Simulation summary

Bi3InSe6 (space group Pm), light: 638, lifetime: 1, gap: HSE06, bands: semilocal / AMSET (on r²SCAN's bands) / electron mobility (μe) of the cell's absorber: 62.5 cm²/Vs / hole mobility μp in the solar cell: 65.5 cm²/Vs
cubic Ho6Mn23 (space group Fm-3m, no. 225) / r2SCAN / formation energy from the elements: -0.11 eV per atom
monoclinic RbCO2F (space group P21/m, no. 11) / r2SCAN / bulk elastic modulus: 13 GPa
Co2B (space group I4/mcm) / r2SCAN / volumetric mass density: 8.29 g/cc / formation energy with respect to competing phases: 8 meV/atom / atomisation energy per atom: 5.37 eV per atom / DOS at EF: 0.40 per eV per atom [expt.: density = 8.05 g/cm³ (tetragonal)]
trigonal CaMg2P2 (space group P-3m1, no. 164) / derived from diffusion Monte Carlo on cohesion (with LDA's fixed nodes) and from the RPA on formation and cohesion (on r²SCAN's orbitals) / cohesive-energy deficit in the random-phase approximation (RPA): 0.09 eV per atom
zincblende indium(III) phosphide / an optimally tuned hybrid with spin-orbit coupling / computed energy gap: 1.39 eV [expt.: band gap = 1.34 eV (zincblende, 300 K, direct)]
LaCrTeO6 (space group P-31c) / HSE06 / formation energy from the elements: -2.23 eV per atom
Mn5Ir (space group Cmmm), (110) surface / r2SCAN / vacuum work function: 3.70 eV
rhombohedral ordered Mg0.5Zn0.5Te0.5Se0.5 (space group R3m, no. 160) / AFQMC on cohesion (against r²SCAN+rVV10) / AFQMC correction to the cohesive energy: -0.13 eV per atom
orthorhombic KLi2As (101) (space group Pmmn, no. 59) / r2SCAN / surface formation energy: 0.43 J/m²
hexagonal HfNiAl (space group P-62m, no. 189) / r2SCAN / atomic volume: 15.4 Å³ per atom
hexagonal HfPtAl (space group P-62c, no. 190) / r2SCAN / atomic volume: 17.3 Å³ per atom